Computed values

The band of the Si-H stretch of SiH bonded to Ge and two Si (one mode per cell) at the reacting site after the step SiH2Cl2(g) → SiH2Cl* + Cl* (at two bonded surface atoms (bare Ge and bare Ge)) on Si(110) with adsorbed H covering the rest of the surface (1.3 nm² supercell) was studied in rev-vdW-DF2 (remark: the product may have lower forms), where its mean length of the stretching bonds equals 1.504 Å. Within rev-vdW-DF2, the band of the Si-O stretch of OH bonded to Hf and Si (mixed with the motion of the slab's own bonds; one mode per cell) at the reacting site before the step Hf-O-H* + HfCl4 → Hf-O-HfCl3* + HCl (earlier: HfCl4 binds at O-H and loses Cl as HCl, then H2O replaces the grafted group's Cl with OH, releasing HCl (three times)) on α-cristobalite SiO2(101) with 4.9 single silanols per nm² (1.6 nm² cell) is found to have a mean length of the stretching bonds of 1.682 Å.